Simulation summary

Q: What does r2SCAN meta-GGA give for rhombohedral V2GaC (vanadium gallium carbide) (space group R3m)?
A: The unscreened intraband plasma energy is 4.05 eV, the minimum unscreened plasma energy over polarizations is 2.12 eV, the lowest plasmon energy is 18.08 eV, the absorptance averaged over the solar spectrum in the opaque limit is 47 %, the light transmittance τ_v of a 10 nm layer is 24 % and the spectral width of the hyperbolic regime is 0.00 eV.